compound & space group & method & bulk modulus [GPa] \\
\hline
orthorhombic NiCrTiS$_4$ & Imma & r²SCAN & 88 \\
monoclinic NdNbO$_4$ (neodymium orthoniobate) & C2/c & r²SCAN & 125 \\